{"formula": "Ga2 Ge2 Te5", "sg": "P-3m1", "case": "+2% (0001) biaxial strain", "xc": "rev-vdW-DF2", "lattice strain Δd/d0 of the (0001) planes [%]": -2.634}